First-principles data

formula, space group, system, method, result
MgNi₆P₄, P-6m2, -, LAK, density of states within about 0.4 eV of the Fermi level 0.474 states/eV per atom
CoAg4Cu3, P3m1, -, MN15-L, density of states within about 0.4 eV of the Fermi level 0.391 states/eV per atom; spin polarisation near the Fermi level -33.33 %; largest spin moment on one atom 2.169 μB
BaSrSnGe, C2, -, TM, density of states within about 0.4 eV of the Fermi level 0.449 states/eV per atom
β-Mn-type Mo₃Al₂C, -, "O dopant on a C site (OC), 1/4 substitution", HISS, density of states within about 0.4 eV of the Fermi level 0.482 states/eV per atom
Hf₃Zr₂TaN₆, P3m1, -, r2SCAN, density of states within about 0.4 eV of the Fermi level 0.268 states/eV per atom
VNi6Si, P4/mmm, -, vdW-DF3-opt1, density of states within about 0.4 eV of the Fermi level 0.850 states/eV per atom
La₂Cu₃Al, P6₃/mmc, "neutral antisite Cu on the Al sublattice (CuAl), supercell of 36 atoms", HSE12s, density of states within about 0.4 eV of the Fermi level 0.432 states/eV per atom
G-phase MnAl₁₂, -, -, PBEsol, density of states within about 0.4 eV of the Fermi level 0.313 states/eV per atom
Hf₅Ir₃, P6₃/mcm, -, r2SCAN, density of states within about 0.4 eV of the Fermi level 0.823 states/eV per atom
Mg₄LaCu, P-62m, "Ca dopant on a Mg site (CaMg) (next to 2 Cu, 2 La and 8 Mg), 1/24 substitution", HSE06, density of states within about 0.4 eV of the Fermi level 0.497 states/eV per atom
YSi2, P6/mmm, "In substituting for Y, 1 in 8", AM05, density of states within about 0.4 eV of the Fermi level 0.509 states/eV per atom
TiCuAl, I4mm, -, HSE06, density of states within about 0.4 eV of the Fermi level 0.477 states/eV per atom